Simulation summary

Q: What does PBEsol, from the optical spectrum give for tetragonal Cd5Mg2CaLi2 in P4/mmm (wavelength: 300, thickness: 10)?
A: The Drude plasma frequency is 6.45 eV.

Q: What does PBE give for orthorhombic Al2CoY in Cmcm?
A: The V/N is 17.8 Å³ per atom.

Task: estimate the HSE06 result for garnet-type Zn3Ca3Te2O12.
Answer: calculated Eg^dir 4.23 eV and bandgap calculated with spin–orbit coupling (SOC) 4.24 eV

Q: What does r2SCAN+rVV10 give for tetragonal YCaTe2 in P4/mmm?
A: The magnetic moment is 0.00 μB per atom.